{"compound": "N₂O on fluorinated α-Al₂O₃(0001), bridging F density 15.3 × 10¹⁴ cm⁻²", "system": "molecular adsorbate, areal density 0.73 nm⁻²", "method": "r²SCAN+rVV10", "shortest nonbonded distance from adsorbate N to surface F [Å]": 2.84, "largest change in N-N bond length on adsorption [Å]": -0.001, "largest change in N-O bond length on adsorption [Å]": 0.001}